When Be7Pd16Ti6 in #225 is calculated with DFT (LDA), the volume per atom is 13.0 Å³ per atom.
When GaZrSc2 in #63 is calculated with DFT (r2SCAN), the volume per atom is 20.9 Å³ per atom.
We ran r2SCAN+rVV10 on PrRbSe4 in #125 and found that its volume per atom is 29.3 Å³ per atom.
We ran r2SCAN+rVV10 on La2GeS in #166 (spin-unpolarized) and found that its volume per atom is 27.9 Å³ per atom.